Computed values

According to r2SCAN, N4 O2 Ti1 Zr3 in Amm2, No. 38 has a mean bond length at the Ti site for 5-fold coordination of 2.006 angstrom.